Computed values

1. aqueous [Fe(OH)3(H2O)]⁻, tetrahedral, quintet: B3LYP-D4/C-PCM with 12 explicit outer waters mean bond length from Fe to hydroxide 1.991 Å, mean bond length from Fe to water 2.160 Å, mean number of hydrogen bonds donated to the outer waters 4.5, mean number of hydrogen bonds accepted from the outer waters 6